Calculated properties

When neutral antisite Nb on the Li sublattice in Li2BaNb2O7 (#139) (24 atoms per supercell, pure elements as reference) is calculated with SevenNet-0+D3(BJ) (machine-learned potential), the energy of formation is 1.35 eV.

When a neutral Te self-interstitial in PtTe2 (#205) (Pt-rich environment, 24 atoms per supercell) is calculated with revTPSS (remark: doubtful: it includes the strain energy of another functional's geometry), the energy of formation is 3.47 eV.

We ran DFT (LDA) on a neutral Hf self-interstitial in HfZrSSe3 (#10) (24 atoms per supercell, pure elements as reference) (remark: doubtful: it includes the strain energy of another functional's geometry) and found that its energy of formation is -2.18 eV.

When neutral antisite N on the C sublattice in Y8C3N (#166) (24 atoms per supercell, pure elements as reference) is calculated with MACE-MPA-0 (machine-learned potential), the energy of formation is -2.36 eV.